Simulation summary

r2SCAN+rVV10 gives Mn<sub>5</sub>CoP<sub>5</sub> (Cmc2<sub>1</sub>) an average volume per atom of 13.4 Å³ per atom.

r2SCAN+U predicts that Cu<sub>2</sub>MnTiO<sub>6</sub> (P1) (remark: the magnetic order is undecided) has a largest site-resolved magnetic moment of 3.22 μ_B, a magnetization of 0.00 T and an energy advantage of parallel spin alignment over the best alternative arrangement of -77 meV per magnetic atom.